{"formula": "InCd₈Ni₉Mn₃", "sg": "Pm", "case": "compare: mixture", "xc": "BEEF-vdW against the same mixture relaxed again", "energy in BEEF-vdW above the mixture of its competing phases [meV per atom]": 128}
{"formula": "Ti₂HfN₃", "sg": "C2/m", "case": "compare: mixture", "xc": "BEEF-vdW against the same mixture relaxed again", "energy in BEEF-vdW above the mixture of its competing phases [meV per atom]": 29}
{"formula": "Ag7Hg(AsO4)(SO4)Te2", "sg": "P21", "case": "compare: mixture", "xc": "BEEF-vdW against the same mixture relaxed again", "remark": "relaxed again to a volume 8% larger than its try's", "energy in BEEF-vdW above the mixture of its competing phases [meV per atom]": 72}
{"formula": "AlCoFeGe", "sg": "F4̄3m", "case": "compare: mixture", "xc": "BEEF-vdW against the same mixture relaxed again", "energy in BEEF-vdW above the mixture of its competing phases [meV per atom]": 86}
{"formula": "GaZn₈Ge₇N₁₆", "sg": "P1", "case": "compare: mixture", "xc": "BEEF-vdW against the same mixture relaxed again", "energy in BEEF-vdW above the mixture of its competing phases [meV per atom]": 38}
{"formula": "Sc₄Zr₅C₆N₂HF", "sg": "R3m", "case": "compare: mixture", "xc": "BEEF-vdW against the same mixture relaxed again", "energy in BEEF-vdW above the mixture of its competing phases [meV per atom]": 26}
{"formula": "Th₂Y₇C₃N₃F₆", "sg": "Cm", "case": "compare: mixture", "xc": "BEEF-vdW against the same mixture relaxed again", "energy in BEEF-vdW above the mixture of its competing phases [meV per atom]": 21}
{"formula": "Ti2Fe4AlSb", "sg": "P4/mmm", "case": "compare: mixture", "xc": "BEEF-vdW against the same mixture relaxed again", "energy in BEEF-vdW above the mixture of its competing phases [meV per atom]": -80}